Calculated properties

(Na, Ta) co-substituted perovskite BaTiO3 (1 Na on Ba sites and 1 Ta on Ti sites per 8 formula units), one SQS supercell relaxed to zero stress, Cm symmetry by r2SCAN+rVV10 (remark: not checked against measurements) -> oxygen character of the valence-band-edge states 0.99, Ti contribution to the conduction band minimum 0.78, Ta contribution to the conduction band minimum 0.13, O contribution to the conduction band minimum 0.08
rutile TiO2 in P42/mnm, Au on Ti's site, net spin 0 μB at charge +1 and 1 μB at charge 0 by DD-r2SCAN (remark: one charge is never the lowest (negative U); depends on the cell's size; a lower state was found) -> (1+/0) thermodynamic transition level above the valence band edge 1.77 eV, (1+/0) thermodynamic transition level below the conduction band edge 1.71 eV
gas-phase Cp protonolysis CpRh(CH2=CHCH=CH2) + HBr → Rh(CH2CHCHCH2)Br + CpH by r2SCAN-D4//ωB97X-D3(BJ) (remark: the same calculation in ωB97M-V missed its lab check on activation energies; the saddle lies below the separated products) -> activation enthalpy at 298 K relative to the separated reactants on the singlet surface 59.7 kJ/mol
a free-standing (010) film of 6 cation layers cut from polar orthorhombic (Pca21) HfO2, polar axis c, 2×1 cell, bare, doped with 2 Gd for Hf and 1 O vacancy per 53 Å² cell, dopants in the middle layers by r2SCAN on r2SCAN+rVV10 geometries (remark: not checked against measurements; includes the doped film's leaving its phase) -> energy of solution of bixbyite Gd2O3 with formation of monoclinic HfO2 -0.424 eV per Gd
pseudomorphic Si0.5Ge0.5 on Si(001), Si atom (bonded to 1 Si at 2.37 Å and 2 Ge at 2.40 to 2.57 Å; 1.9 Å from the defect's centre; 3.5 Å into the Si0.5Ge0.5 from the interface) at a Ge vacancy (charge -1; spin moment 1 μB; 2.1 Å into the Si0.5Ge0.5 from the interface) in a stack by HSE06 ΔSCF (remark: atoms' shifts narrowly missed their lab check; one small model of the interface; the mean of any spin-split line; the frozen core made Si's shifts 12% too large in test molecules) -> defect-induced shift in the Si 2p binding energy of the same atom -0.05 eV
the reaction Rh(C2H4)2(acac)* → Rh(C2H4)(acac)* + C2H4* on Rh(111) precovered with 10.2 O per nm², 1.57 nm² cell, acac: acetylacetonate by rev-vdW-DF2 (remark: this method missed its lab check on clean surfaces' barriers; it binds differently on the clean surface; the clean surface's value is doubtful) -> ΔΔE_TS (covered − clean, each vs. gas phase) 1.66 eV
the first intermediate in the aqueous oxidation of the In-P bond of In(OH)2(H2O)-PH2 (a cluster model of InP) by H2O2, 2 further explicit waters, etchant at 1 mol/L, multistep oxidation; at this point: with the bond whole and no new group other than water on the metal after the oxidant has split by B3LYP-D4/C-PCM -> internuclear distance of the scissile In–P bond to the leaving group 2.549 Å
hydroxylated α-cristobalite SiO2(101) (single silanols, 4.9 OH/nm²), band of the Si-O stretch of OH bonded to Si (2 modes per cell) at the reacting site before the step O-Ru(C5H5)* + H2O + H2O → O-Ru(OH)* + CpH + H2O (earlier: RuCp2 binds at O-H and loses Cp as CpH), A_cell = 1.6 nm² by PBEsol (remark: not checked against measurements) -> I_IR per cell (E ⊥ surface) 91 km/mol
bare β-Si3N4(10-10), Ga atom (in CH3Ga; bonded to C, and to 2 N of the surface) of reacted GaMe3 (split into CH3Ga (on N) and 2 × CH3 (on Si)), coverage 0.76 per nm² by PBEsol ΔSCF on r2SCAN+rVV10 geometries (remark: not checked against measurements; other products may be lower) -> shift in gallium 2p3/2 core-electron binding energy (ΔCEBE) from Ga bonded to 3 C in the free Ga(CH₃)₃ molecule 0.61 eV
aqueous conversion of [Pb(C3H4N2)2(H2O)4]²⁺ (octahedral, singlet, ligand bound by 2 ring N, protonated at ring N ×2) to [Pb(C3H4N2)2(H2O)3]²⁺ (square pyramidal, singlet, ligand bound by 2 ring N, protonated at ring N ×2), balanced by liquid water; ligand, in any protonation state: pyrazole by ωB97M-V/SMD//B3LYP-D4 with 12 explicit outer waters and a learned potential's vibrations (remark: not checked against measurements; unsure by about 10 kJ/mol) -> standard Gibbs free energy change at 25 °C 3.0 kJ/mol
CH2CCHCCH adsorbed on Ir(100) by detailed balance with unit sticking on RPBE//rev-vdW-DF2 (remark: the same calculation in rev-vdW-DF2 missed its lab check on binding energies) -> log10 k_des (s⁻¹) at 200 °C -24.0, log10 k_des (s⁻¹) at 300 °C -16.2, log10 k_des (s⁻¹) at 400 °C -10.8
ZnMgO2 in Pmc21, substitutional Ge impurity at the Mg site (GeMg), atomically ordered alloy by r2SCAN (remark: this charge state isn't settled) -> Bader charge of the Ge atom in charge state +2 2.43 e, Bader charge of the Ge atom in charge state 0 1.31 e
reaction RuCl2(CO)3* → RuCl2(CO)2* + CO* on Ru/Si-terminated CsCl-type RuSi(110) precovered with 3.1 N(CH3)2 per nm², lateral cell area: 0.97 nm² by optB88-vdW//rev-vdW-DF2 (remark: the same calculation in rev-vdW-DF2 missed its lab check on clean surfaces' barriers; the surface itself rearranges; the layer rearranges into a higher form than its reference, and a lower one may exist; further bonds break past the saddle) -> E_a from the adsorbed reactant 0.50 eV, E_TS relative to the gas-phase reactant -2.74 eV, ΔΔE_TS (covered − clean, each vs. gas phase) -0.08 eV
the reaction SiBr* + H* → HBr* + Si* on W(110) by rev-vdW-DF2 (remark: not checked against measurements) -> ΔE_rxn (species adsorbed separately) 1.63 eV
zinc-blende GaAs in F-43m, interstitial Au, charge +1, no free-carrier scattering, 1e20 defects/cm³ by HSE06 (partly with r2SCAN force constants) + T-matrix and Boltzmann transport (remark: the same calculation in r2SCAN missed its lab check on dopants that give free carriers; the defect's scattering is probably a little low; rough, as an atom is too loosely held to be harmonic) -> thermal conductivity (lattice part, 200 K) 22.6 W/m-K, thermal conductivity (lattice part, 400 K) 14.5 W/m-K, thermal conductivity (lattice part, 600 K) 10.8 W/m-K
indium zinc oxide (amorphous, 2 In per 1 Zn), O atom (bonded to 3 In; to 3 In and 1 Zn without the defect; 3.60 Å from the defect) at two interstitial H from a split H2 (charge 0; as one H on metal and a hydroxyl; the metals nearest to either H are Zn at 1.6 Å, Zn at 2.4 Å, In at 2.5 Å, Zn at 2.6 Å and In at 2.7 Å) by r2SCAN (remark: such values missed their lab check; a learned potential made the glass; the sign means little, as η is near 1) -> ¹⁷O quadrupolar coupling constant C_Q -3.63 MHz, EFG asymmetry parameter η 0.96
baddeleyite-type hafnia, pair made of a substitutional C impurity at the O site and a substitutional Lu impurity at the Hf site (CO–LuHf), ground-state configuration in each charge state by r2SCAN (remark: the supercell may bias an open shell's anisotropy; not checked against measurements) -> slope of the defect formation energy versus biaxial strain in the (001) plane (tensile positive) for charge state 0 -206 meV/%, slope of defect formation energy vs. axial tensile strain, uniaxial stress in the [100] direction, q = 0 -97 meV/%
WCl6 + CH3C(O)OH → W(CH3C(O)O)Cl5 + HCl (protonolysis, gas phase) by r2SCAN-D4//ωB97X-D3(BJ) (remark: the same calculation in ωB97M-V missed its lab check on transition metals' reaction enthalpies) -> ΔH_rxn at 298 K 2.7 kJ/mol
chlorinated α-Al2O3(0001), with 5.1 terminal Cl and 5.1 bridging OH per nm², Ti atom (in C9H21O3Ti; bonded to 3 O, and to 3 O of the surface) of the adsorbed product of the step O-H* + Ti(OiPr)4 → O-Ti(OiPr)3* + iPrOH, areal coverage of 0.73 per square nanometer by r2SCAN ΔSCF on r2SCAN+rVV10 geometries (remark: not checked against measurements; the product may have lower forms; less sure for a transition metal in a compound) -> initial-state part of the Ti 2p3/2 shift (relative to Ti bonded to 4 O in gaseous Ti(OiPr)4) 3.92 eV
Ge-doped polar orthorhombic Hf0.75Zr0.25O2 (Pca2₁) with Ge on 3.12% of cation sites, zero external stress, one Hf23Zr8GeO64 SQS supercell, one domain, index 1 for the long axis and 3 for the polar axis, pointing along P relative to fluorite by HSE06 (remark: not checked against measurements) -> piezoelectric constant e33 -1.48 C m⁻², piezoelectric constant e31 -2.32 C m⁻², piezoelectric constant e32 -1.57 C m⁻², piezoelectric constant e15 -0.45 C m⁻², piezoelectric constant e24 0.62 C m⁻²
lateral Be diffusion within the coincidence-lattice interface of Rh(111) on Ti-terminated TiN(111), surface cell ratio 16:13, misorientation 13.9°, ε1 = -0.4% and ε2 = -0.4% in TiN by r2SCAN (remark: this method missed its lab check; an idealized interface; metastable, as the host can rebuild around the defect) -> E_segr vs the solute in its ground-state site in bulk Rh (<0 = bound) -0.05 eV
N/F anion-codoped Pca21 HfO2, N on 1.56% and F on 1.56% of the anion sublattice, free of stress, Hf32O62NF per cell, coherent 180° polarization switching through the tetragonal (t) phase by PBEsol (remark: not checked against measurements) -> polarisation switching barrier 80.4 meV per formula unit, relative energy of the reversed state (initial state = 0, dopants not redistributed) 2.1 meV per formula unit, P_s along c (ΔP/2) 52.7 μC/cm²
HfF4(-111), reaction Hf* + F* + CH3OH(g) → Hf(OCH3)* + HF(g) at a top Hf atom (originally bonded to 6 F), A = 1.78 nm² per surface cell by rev-vdW-DF2//r2SCAN+rVV10 (remark: not checked against measurements) -> energy change on ligand uptake 0.03 eV
hexagonal lanthana in P-3m1, substitutional C impurity at the O site (CO), net magnetization 2 μB (q = 0), 1 μB (q = -1) by r2SCAN (remark: such energies were too low in their lab check) -> vertical emission energy for radiative electron capture at charge state 0 1.22 eV, vertical photoionisation energy for electron release from charge state -1 2.61 eV